First-principles data

We ran r2SCAN with HSE06 band edges on the amorphous hafnium oxide/Lu$_3$Zn interface (remark: a learned potential made the glass; doubtful) and found that its hole barrier is 4.587 eV.